First-principles data

formula & symmetry & system & experimental value & theory & remark & result \\
\hline
ordered Cd$_{0.75}$Zn$_{0.25}$S$_{0.75}$Te$_{0.25}$ & Cm, monoclinic & (010)-oriented surface, 8.3 Å film & - & EV93 & - & computed direct band gap 2.170 eV \\
Ti$_3$Si$_5$C$_8$ & Cm, monoclinic & substitutional germanium on the silicon site (GeSi) (site 5 of 5), 1 in 10 & - & MACE-MPA-0+D3(BJ) (machine-learned potential) & - & substitution energy E$_{sub}$ 1.3 eV \\
intermetallic LaAg$_9$Zn$_3$ & P$\bar{1}$, triclinic & substitutional lead on the silver site (PbAg) (10-fold site), 1 in 18 & - & r²SCAN & - & density of states N(E) averaged over approximately E$_F$ ± 0.4 eV 0.366 states/eV per atom \\
Zn3HgSe2Te2 & Cm & - & - & GGA-PBEsol & - & formation enthalpy -0.4 eV per atom \\
intermetallic YZr$_2$Ni$_9$ & R$\bar{3}$m, rhombohedral & - & - & HSE & - & density of states N(E) averaged over approximately E$_F$ ± 0.4 eV 0.592 states/eV per atom \\
intermetallic Ag$_2$Zn$_2$Sn & P4/mbm, tetragonal & (101)-oriented surface, 10.7 Å film & - & GGA-PBEsol & - & work function 4.3 eV \\
gallium lutetium oxide GaLuO$_3$ & Cmcm, orthorhombic & - & GaLuO3 (phase not stated): density 8.8 g/cm³ & HSE & - & unit-cell parameter a 3.049 angstrom; lattice constant b 9.746 angstrom; cell parameter along the c axis 7.081 angstrom; density 9.238 g/cc; average nearest-neighbor distance 2.041 angstrom; average nearest-neighbor distance around Ga (CN = 6) 2.019 angstrom \\
ordered CdSe$_{0.5}$Te$_{0.5}$ & Pmm2, orthorhombic & neutral cadmium vacancy defect (VCd) (site 1 of 6), 24-atom cell & - & r²SCAN+D3(BJ) & doubtful & total spin moment m$_s$ of the cell 0.148 Bohr magnetons; largest atomic spin magnetic moment 0.067 Bohr magnetons \\
molybdenum cobalt silicide MoCo$_3$Si$_4$ & R3, rhombohedral & substitutional aluminum on the silicon site (AlSi) (next to 6 Co, 1 Mo and 6 Si), 1 in 16 & - & HSE & - & density of states N(E) averaged over approximately E$_F$ ± 0.4 eV 0.376 states/eV per atom \\
intermetallic Fe$_2$CoNi$_3$ & P$\bar{3}$m1, trigonal & (11$\bar{2}$0)-oriented surface, 3.7 Å film & - & MEAM (force field) & - & surface energy σ 2.1 J m-2 \\
ordered LaAs$_{0.5}$Sb$_{0.5}$ & P6$_3$/mmc, hexagonal & (11$\bar{2}$0)-oriented surface, 6.6 Å film & - & WC & doubtful: it includes the strain energy of another functional's geometry & surface energy σ 1.1 J m-2 \\
intermetallic Mo$_3$Pd$_{13}$ & Amm2, orthorhombic & neutral palladium-on-molybdenum antisite defect (PdMo) (next to 1 Mo and 11 Pd), 32-atom cell & - & r²SCAN+rVV10+SOC & - & density of states N(E) averaged over approximately E$_F$ ± 0.4 eV 0.916 states/eV per atom \\
La$_3$P$_2$S & P$\bar{3}$m1, trigonal & (11$\bar{2}$0)-oriented surface, 10.5 Å film & - & TM & - & density of states N(E) averaged over approximately E$_F$ ± 0.2 eV 0.255 states/eV per atom \\
KNaLaNbO5 & P4/nmm & Sn substituting for Nb, 1 in 4 & - & HSE & - & computed width of the largest electronic gap close to E$_F$ 4.184 eV; computed E$_{gap}$ (HOMO-LUMO) 0.751 eV; total spin moment m$_s$ of the cell 1 Bohr magnetons; largest atomic spin magnetic moment 0.237 Bohr magnetons \\
Ba2HgS3 & Pnma & neutral S vacancy (site 3 of 3), 48-atom cell, from the pure elements & - & vdW-DF-C09 & doubtful: it includes the strain energy of another functional's geometry & E$_f$ 2.6 eV \\
sodium manganese chloride Na$_2$Mn$_3$Cl$_8$ & R$\bar{3}$m, rhombohedral & substitutional oxygen on the chlorine site (OCl) (3-fold site), 1 in 16 & - & HLE17 & - & total spin moment m$_s$ of the cell 28.98 Bohr magnetons; largest atomic spin magnetic moment 4.607 Bohr magnetons \\
ZrRh2 & Pnma & (100) surface, 11.1 Å film & - & HSEsol & - & computed band gap E$_g$ 0.0 eV \\
lanthanum palladium nickel arsenide La$_2$PdNi$_3$As$_4$ & P$\bar{4}$m2, tetragonal & neutral lanthanum vacancy defect (VLa), 30-atom cell, from the pure elements & - & GGA-PBEsol & - & E$_f$ 4.7 eV \\
Ag2InGaO4 & P-3m1 & P substituting for O (next to 1 Ag and 3 Ga), 1 in 16 & - & GAM & - & total spin moment m$_s$ of the cell 1 Bohr magnetons; largest atomic spin magnetic moment 0.268 Bohr magnetons \\
intermetallic Ca$_4$Mg$_5$Sc & P4/mmm, tetragonal & (110)-oriented surface, 10.7 Å film & - & GGA-PBEsol & - & computed band gap E$_g$ 0.0 eV \\
intermetallic TaWCr$_2$ & Fm$\bar{3}$m, cubic & (110)-oriented surface, 8.6 Å film & - & rev-vdW-DF2 & - & density of states N(E) averaged over approximately E$_F$ ± 0.2 eV 1.007 states/eV per atom \\
ScNiSn & Pnma & (100) surface, 6.6 Å film & - & GAM & - & computed band gap E$_g$ 0.0 eV \\
HgSnBi2 & R-3m & (11-20) surface, 8.8 Å film & - & HSE12 & - & density of states N(E) averaged over approximately E$_F$ ± 0.2 eV 0.470 states/eV per atom \\
Mo$_{10}$Si$_5$P & C2, monoclinic & neutral molybdenum-on-silicon antisite defect (MoSi) (next to 10 Mo), 32-atom cell & - & r²SCAN & - & mean radial displacement of the defect's first coordination shell (positive outward) 0.038 angstrom; maximum atomic displacement in the host lattice 0.128 angstrom \\
palladium tin telluride Pd$_6$SnTe$_2$ & P$\bar{6}$2m, hexagonal & (10$\bar{1}$0)-oriented surface, 12.9 Å film & - & HSE & - & computed band gap E$_g$ 0.0 eV \\
manganese aluminum tin carbide Mn$_4$AlSnC$_2$ & P$\bar{6}$m2, hexagonal & neutral aluminum vacancy defect (VAl), 32-atom cell & - & BLYP & not the ground state; doubtful & total spin moment m$_s$ of the cell 34.32 Bohr magnetons \\
TiIr2Ga & I4/mmm & (100) surface, 4.1 Å film & - & WC & doubtful: it includes the strain energy of another functional's geometry & surface energy σ 2.6 J m-2 \\
TiTaRu2 & Cmmm & neutral Ru vacancy (8-fold site), 24-atom cell & - & GGA-PBEsol & - & density of states N(E) averaged over approximately E$_F$ ± 0.4 eV 0.710 states/eV per atom \\
strontium rhodium arsenide SrRh$_2$As$_2$ & P2$_1$/c, monoclinic & (100)-oriented surface, 8.4 Å film & - & r²SCAN & - & average nearest-neighbor distance 2.551 angstrom; slab thickness between the outermost nuclei 6.660 angstrom; shortest interatomic distance 2.349 angstrom \\
ZrBrCl & P2$_1$/m, monoclinic & 2D sheet, 2 layers & - & HSE06+D3 & - & average nearest-neighbor distance 2.653 angstrom; thickness excluding van der Waals radii 10.64 angstrom; mean interlayer spacing ⟨d⟩ 6.862 angstrom \\
VIrAl2 & Fm-3m & - & - & r²SCAN-L & doubtful: it includes the strain energy of another functional's geometry & formation enthalpy -0.7 eV per atom \\
RaBr4 & P-1 & - & - & GGA-PBEsol & - & directionally averaged hole effective mass (harmonic mean) 1.468 m0 \\